Simulation summary

Within r²SCAN+rVV10, a zero-bias junction of FE Hf0.5Zr0.5O2(001) (Pca2_1) with Ti-terminated TiN(111) on both sides (8 cation planes thick, ordered alloy, rock-salt TiN strained to fit the film, single domain, polarization counted from cubic fluorite, with Sn in place of all the outermost cations at its top interface, polarized away from the top interface, planes counted from the interface that the polarization points away from) (remark: not checked against measurements; an interface reacted; the film became distorted at an interface) is found to have a mean Bader charge per cation in cation plane 7 of 2.55 e and a mean Bader charge per cation in cation plane 8 of 2.03 e.

a RuAl/Hf0.5Zr0.5O2/RuAl capacitor (polar Pca2_1 (001) film, (110) electrodes, short-circuited) (8 cation planes thick, ordered alloy, CsCl-type RuAl strained to fit the film, abrupt single-domain model, polarization counted from cubic fluorite, with 1/2 O added for each outermost cation at its top interface, polarized away from the top interface, planes counted from the interface that the polarization points away from) was studied in r²SCAN+rVV10 (remark: not checked against measurements), where its mean Bader charge per cation in cation plane 7 equals 2.66 e and its mean Bader charge per cation in cation plane 8 equals 2.34 e.

Within r²SCAN+rVV10, a shorted MIM structure with VN(001) plates and a (001)-oriented P4mm PbZr0.5Ti0.5O3 insulator (17 cation planes thick, ending in PbO, ordered alloy, rock-salt VN strained to fit the film, abrupt single-domain model, planes counted from the interface that the polarization points away from) (remark: not checked against measurements) is found to have a mean Bader charge per cation in cation plane 7 of 1.40 e, a mean Bader charge per cation in cation plane 8 of 2.45 e, a mean Bader charge per cation in cation plane 9 of 1.40 e, a mean Bader charge per cation in cation plane 10 of 2.45 e, a mean Bader charge per cation in cation plane 11 of 1.40 e and a mean Bader charge per cation in cation plane 12 of 2.45 e.

a shorted FeCAP made of (001)-oriented Pca21 HfO2 and W(110) electrodes (8 cation planes thick, bcc W strained to fit the film, abrupt single-domain model, polarization counted from cubic fluorite, with 1/2 O removed and 1/2 N added for each outermost cation at its top interface, polarized toward the top interface, planes counted from the interface that the polarization points away from) was studied in r²SCAN+rVV10 (remark: not checked against measurements), where its mean Bader charge per cation in cation plane 7 equals 2.64 e and its mean Bader charge per cation in cation plane 8 equals 2.24 e.

Within r²SCAN+rVV10, a shorted capacitor of polar (Pca21) Hf0.5Zr0.5O2 (001) between Ta-ended TaC(111) electrodes (8 cation planes thick, ordered alloy, rock-salt TaC strained to fit the film, abrupt single-domain model, polarization counted from cubic fluorite, polarized from bottom to top, with one O moved from the film's outermost layer into the electrode at the top interface, one per 79 Å², neutral cell, planes counted from the interface that the polarization points away from) (remark: not checked against measurements; an electrode reconstructed; the defect may be spread over several sites) is found to have a mean Bader charge per cation in cation plane 7 of 2.66 e and a mean Bader charge per cation in cation plane 8 of 2.17 e.

a shorted FeCAP made of (001)-oriented Pca21 Hf0.5Zr0.5O2 and Mo(110) electrodes (8 cation planes thick, ordered alloy, bcc Mo strained to fit the film, abrupt single-domain model, polarization counted from cubic fluorite, with Al in place of the metal of the electrode's first plane at its top interface, polarized away from the top interface, planes counted from the interface that the polarization points away from) was studied in r²SCAN+rVV10 (remark: not checked against measurements; an electrode reconstructed), where its mean Bader charge per cation in cation plane 7 equals 2.66 e and its mean Bader charge per cation in cation plane 8 equals 2.26 e.

a shorted capacitor of wurtzite Al0.67Sc0.33N (0001) between Pt(111) electrodes (8 cation planes thick, ordered alloy with zigzag chains of the rarer cation, fcc Pt strained to fit the film, abrupt single-domain model, polarized from bottom to top, with one N vacancy in the layer of cation plane 6 from the bottom, one per 55 Å², neutral cell, planes counted from the interface that the polarization points away from) was studied in r²SCAN+rVV10 (remark: not checked against measurements), where its mean Bader charge per cation in cation plane 7 equals 2.22 e and its mean Bader charge per cation in cation plane 8 equals 2.18 e.

Within r²SCAN+rVV10, a wurtzite Al0.67Sc0.33N(0001) capacitor with short-circuited Mo(110) electrodes (8 cation planes thick, ordered alloy with zigzag chains of the rarer cation, bcc Mo strained to fit the film, abrupt single-domain model, polarized from bottom to top, with one N vacancy in the layer of cation plane 6 from the bottom, one per 83 Å², neutral cell, planes counted from the interface that the polarization points away from) (remark: not checked against measurements) is found to have a mean Bader charge per cation in cation plane 7 of 2.22 e and a mean Bader charge per cation in cation plane 8 of 2.01 e.